Simulation summary

formula, system, method, remark, "energy of adsorption, negative when adsorption is favorable [eV]"
"HBr adsorbed on zb-ZnS(110) with one H2S per top-layer Zn, 1/3 dissociated into SH and H", "adsorbed without dissociation, 0.82/nm²", RPBE-D3//r2SCAN+rVV10, "not checked against measurements; at best metastable, as a reacted form is lower in r2SCAN+rVV10", -0.37